First-principles data

crystal & theory & remark & result & lab value \\
\hline
palladium(111) on Sn-ended orthorhombic perovskite-type strontium stannate (010) & r²SCAN+rVV10 with HSE06 band edges & - & electron barrier height 1.45 eV & - \\
HfNi2Ga on CdZnTe2(110) & r²SCAN with HSE06 band edges & this method failed its lab check & electron barrier height 0.62 eV; hole barrier height 0.86 eV & - \\
platinum(001) on gallium oxide (11−20) (corundum type) & r²SCAN+rVV10 with HSE06 band edges & - & electron barrier height 1.23 eV & Pt on Ga2O3 (β): Schottky barrier for electrons 1.04 eV (298 K, Pt/Au contact on bulk crystal) \\
gallium arsenate (0001) covered by Zr$_2$InN(0001) & r²SCAN+rVV10 with HSE06 band edges & this method failed a lab check: a barrier's change between two metals on one substrate & electron barrier height 0.65 eV; hole barrier height 4.66 eV & - \\
PdZn on 4H-SiC(000-1) & r²SCAN with HSE06 band edges & this method failed its lab check & electron barrier height 1.30 eV; hole barrier height 1.84 eV & - \\
niobium(110) on BaO-ended cubic perovskite-type barium zirconate (001) & r²SCAN+rVV10 with HSE06 band edges & - & electron barrier height 0.63 eV & - \\
hafnium oxide (010) [Pbca] covered by hafnium disilicide (010) & r²SCAN+rVV10 with HSE06 band edges & this method failed a lab check: a barrier's change between two metals on one substrate & electron barrier height 1.54 eV; hole barrier height 4.47 eV & - \\
beryllium(0001) on fluorite-type strontium fluoride (111) & r²SCAN+rVV10 with HSE06 band edges & - & electron barrier height 3.73 eV & - \\
CuAu(101) on orthorhombic perovskite-type strontium hafnate (001) & r²SCAN+rVV10 with HSE06 band edges & - & electron barrier height 2.47 eV & - \\
zirconium silicon selenide/h-BN monolayer & r²SCAN+rVV10 with HSE06 band edges & - & electron barrier height 3.721 eV; hole barrier height 1.90 eV & - \\
dizirconium silicide–germanium(110) interface & r²SCAN with HSE06 band edges & - & electron barrier height 0.56 eV; hole barrier height 0.09 eV & - \\
PdSn–diamond(111) interface & r²SCAN with HSE06 band edges & this method failed its lab check & electron barrier height 4.12 eV; hole barrier height 1.18 eV & - \\